DFT results

Task: estimate the r²SCAN result for TiCrNi14 (space group P4/mmm).
Answer: maximum ρλ over the transport axes 15.9 ×10⁻¹⁶ Ω m² and spin polarization of the current 18 %

Task: estimate the r²SCAN result for Ti2Zn3Ga3 (space group Pmmm).
Answer: maximum ρλ over the transport axes 19.2 ×10⁻¹⁶ Ω m²

Q: What does r²SCAN give for CaLaMg4Ir2 (space group Amm2)?
A: The maximum ρλ over the transport axes is 31.6 ×10⁻¹⁶ Ω m².

Q: What does r²SCAN give for Sr4MgAu (space group P21/m)?
A: The maximum ρλ over the transport axes is 41.9 ×10⁻¹⁶ Ω m² and the spin polarization of the current is -1 %.

Q: What does r²SCAN give for SrAu5Ga2 (space group Immm)?
A: The maximum ρλ over the transport axes is 19.4 ×10⁻¹⁶ Ω m².

Task: estimate the r²SCAN result for ThIr2Ge2 (space group P4/nmm).
Answer: maximum ρλ over the transport axes 46.7 ×10⁻¹⁶ Ω m²

Q: What does r²SCAN give for HfZr (space group C2/m)?
A: The maximum ρλ over the transport axes is 15.8 ×10⁻¹⁶ Ω m².

Q: What does r²SCAN give for Sc2Ni2Be (space group C2/c)?
A: The maximum ρλ over the transport axes is 23.6 ×10⁻¹⁶ Ω m².

Q: What does r²SCAN give for YPd2In7 (space group I4/mmm)?
A: The maximum ρλ over the transport axes is 25.3 ×10⁻¹⁶ Ω m².

Task: estimate the r²SCAN result for HfTa2Ga (space group Cmcm).
Answer: maximum ρλ over the transport axes 24.7 ×10⁻¹⁶ Ω m²

Q: What does r²SCAN+rVV10 give for Ba2RhInN (space group P4/mmm)?
A: The maximum ρλ over the transport axes is 25.2 ×10⁻¹⁶ Ω m².

Q: What does r²SCAN+rVV10 give for K2TlCeS4 (space group P2/m)?
A: The maximum ρλ over the transport axes is 396 ×10⁻¹⁶ Ω m² and the spin polarization of the current is -21 %.